DFT results

ordered Sn0.0625Si0.25Ge0.6875 (Pm, monoclinic), +1% equibiaxial strain in (010)
functional: MACE-MPA-0 (machine-learned potential)
cell volume per atom: 23.6 Å³ per atom

HfSSe (P3m1)
functional: PBE+D3(BJ)
lowest optical phonon frequency at Γ (imaginary shown as negative): 108.5 cm^-1
mean clamped-ion dielectric constant: 11.02
expt.: HfSSe (CdI2 type, P-3m1): electronic permittivity = 9.8 (in the basal plane, 298 K, infrared reflectance)